crystal	symmetry	case	theory	remark	result	observed
KBa2Bi2O7	I4/mmm	(101) surface	r2SCAN	-	E$_{vac}$ − E$_F$ 3.50 eV	-
CuAl2SbTe2	I-4m2	temperature: 300	Boltzmann equation in PET-MAD, on a structure that the potential relaxed and DFT didn't	-	fractional contribution of the wave-like channel to κ$_{ph}$ at T = 300 K from the BTE using a machine-learning potential (MLP) 0.35 %; relative weight of the four-phonon channel in the scattering of phonons that carry heat, from MLIP-based Boltzmann transport at 300 K 18.4 %; phonon mean-free-path at a normalised accumulated thermal conductivity of 0.5 at 300 K (Peierls–Boltzmann equation, ML interatomic potential) 170.9 nm; MLIP lattice thermal conductivity in the a direction at 300 K from the phonon BTE 16.90 W/mK; κ$_L$ along b at 300 K (BTE, MLIP) 16.90 W/mK; lattice thermal conductivity κ$_L$ in the c direction at 300 K from the phonon BTE with a machine learning interatomic potential 11.21 W/mK	-
OsSi2	Cmce	temperature: 300	r2SCAN	-	lattice thermal conductivity along the c axis at 300 K (BTE, r2SCAN) 19.38 W/mK	-
Ga2SeS	P63mc	-	HSE06 with spin-orbit coupling where it matters, over all directions	-	conduction-band effective mass 0.48 m_0	-
alpha-AlAsO$_4$	-	-	r2SCAN	-	modulus of elasticity in shear 27 GPa; modulus of elasticity in tension 64 GPa	-
AuScO2	R-3m	-	r2SCAN	-	bulk elastic modulus 150 GPa	-
K2MgSb	Cmcm	-	r2SCAN	-	ratio of the second-largest to the largest principal plasma energy 0.88; planar-surface α$_s$ 72 %; luminous transmittance in daylight (200 nm film) 0.00 %; −Re(ε)/Im(ε) at a wavelength of 555 nm 0.00; R(555 nm) 33 %; absolute reflectance anisotropy between polarizations at 555 nm 9 points	-
Ca$_2$Y$_3$N$_4$	R$\bar{3}$m, #166	-	PBEsol	-	modulus of elasticity in shear 33 GPa; modulus of elasticity in tension 87 GPa	-
AgVO$_3$	Pm, #6	-	r²SCAN+U	-	modulus of elasticity in shear 25 GPa; modulus of elasticity in tension 65 GPa	-
MgZnSb$_4$	F222, #22	(010) slab	r²SCAN+rVV10	may be polar	surface energy σ 0.64 J/m^2	-
AlN	F-43m	-	r2SCAN	-	high-frequency dielectric constant 4.26; min ω$_{opt}$(Γ) 664 cm-1; wavenumber of the highest vibrational mode at the Brillouin zone center with TO–LO splitting 911 cm-1; average polar-mode frequency ⟨ω⟩ 664 cm-1	electronic permittivity = 4.2 (zinc blende)
GaO	Pnnm, #58	-	r2SCAN	-	volume 14.8 Å3/atom	-
SrGa2P2	R-3m	-	r2SCAN	-	bulk elastic modulus 67 GPa	-
Bi$_8$SiF$_6$	P1, #1	(101) slab	r2SCAN	-	surface energy σ 0.16 J/m^2	-
Sc$_3$GeSe$_2$	Immm, #71	-	r2SCAN	-	electron-phonon resistivity at 300 K 19.7 uOhm cm	-
Al$_5$Pb$_2$Te$_2$	P4/m, #83	-	r²SCAN+rVV10	-	magnetic moment per atom 0.00 μB/atom	-
Cu$_3$In	Pmmn, #59	-	r²SCAN+rVV10	-	modulus of elasticity in shear 35 GPa; modulus of elasticity in tension 97 GPa	-
Zr$_6$WN$_8$	Fm$\bar{3}$m, #225	-	r2SCAN	-	volume 12.3 Å3/atom	-
KLuMg$_6$S$_8$	Fm$\bar{3}$m, #225	-	r2SCAN	-	maximum directional lattice thermal conductivity at 300 K from the Boltzmann transport equation with r2SCAN 2.01 W/mK	-
TaFe$_2$Ru$_9$Ga$_2$Al$_4$	P$\bar{1}$, #2	-	r2SCAN	-	ΔH$_f$ -0.52 eV per atom	-
BeAlB$_4$	P6/mmm, #191	-	r2SCAN	-	magnetic moment per atom 0.00 μB/atom	-
KNaCaSiS$_4$	P2$_1$, #4	temperature: 300	r2SCAN	-	lattice thermal conductivity along the c axis at 300 K (BTE, r2SCAN) 0.69 W/mK	-
chalcopyrite AgGaSe$_2$	I$\bar{4}$2d, #122	temperature: 300	r²SCAN+rVV10	-	maximum directional lattice thermal conductivity at 300 K from the Boltzmann transport equation with r2SCAN 0.71 W/mK; κ$_L$ (avg., isotopically pure, 300 K, r2SCAN-BTE) 0.69 W/mK; fractional four-phonon contribution to the inverse lifetime of heat-carrying phonons at 300 K from Boltzmann transport theory at the r2SCAN level 35.0 %; thermal-conductivity-weighted median phonon mean free path at 300 K from r2SCAN BTE calculations 4.2 nm; lattice contribution to the thermal conductivity along a at 300 K (Boltzmann transport, r2SCAN functional) 0.71 W/mK; lattice thermal conductivity along the b axis at 300 K (BTE, r2SCAN) 0.71 W/mK	thermal conductivity = 1.1 W/(m K) (single crystal, in the basal plane)
SrSb$_4$Se$_4$	P$\bar{3}$m1, #164	-	HSE06 with spin-orbit coupling	-	SOC-included electronic gap at the HSE06 level 0.12 eV; signed inversion gap at the HSE06 level (positive if normal, negative if inverted) -0.26 eV; HSE06 topologically non-trivial gap 0.00 eV	-
Na3Mg6Al(PO4)6	R-3c	-	HSE06	-	calculated direct gap E$_g$^dir 6.96 eV	-
Mg$_5$Rh$_6$Tl	Immm, #71	-	r2SCAN	-	r2SCAN plasma frequency 5.84 eV; r2SCAN resistivity of a square wire of width 8 nm at 300 K 16.8 uOhm cm; phonon-limited resistivity at 77 K from the Ziman formula (r2SCAN) 1.16 uOhm cm; electron transport lifetime τ$_{tr}$ at 300 K (Drude model, r2SCAN) 21.9 fs; temperature coefficient of resistivity (TCR) due to electron-phonon scattering at 300 K 0.356 % per K; resistivity ratio of the least conductive to the most conductive direction at the r2SCAN level 1.07	-
Sc$_6$ZrN$_7$	R$\bar{3}$m, #166	-	phonons alone in r²SCAN, at 300 K	-	electron MFP at 300 K from r²SCAN 15.8 nm	-
CaSnSe$_2$	R$\bar{3}$m, #166	-	r²SCAN+rVV10	-	ΔH$_f$ -1.33 eV per atom	-
YFe$_3$IrAs$_{12}$	R$\bar{3}$, #148	-	r2SCAN	-	r2SCAN-calculated ε$_{inf}$ 24.33	-
ZrV$_2$	I4$_1$/amd, #141	-	r²SCAN, from the Fermi surface	-	⟨ω$_p$⟩ 1.36 eV	-
CuBeCoO$_3$	R3m, #160	temperature: 300	Boltzmann equation in r²SCAN+U	-	mean phonon thermal conductivity κ$_{ph}$ at 300 K calculated using r2SCAN with a Hubbard U correction 100.4 W/mK; r2SCAN+U BTE phonon thermal conductivity κ$_{ph}$ in the direction of poorest heat conduction at 300 K 68.22 W/mK; r2SCAN+U Boltzmann-transport phonon thermal conductivity anisotropy factor (highest/lowest direction) at T = 300 K 1.71; mean fractional linewidth ⟨Γ/ω⟩ at T = 300 K from the r2SCAN+U phonon Boltzmann equation 0.96 %; relative contribution of phonon coherences to the lattice thermal conductivity at 300 K (BTE, r2SCAN+U) 0.07 %	-
Be$_4$SiAs$_2$Se$_3$	I$\bar{4}$m2, #119	temperature: 300	r2SCAN	-	lattice thermal conductivity along the c axis at 300 K (BTE, r2SCAN) 49.81 W/mK; κ$_L$(isotopically pure)/κ$_L$(natural) − 1 (r2SCAN, 300 K) 54.9 %	-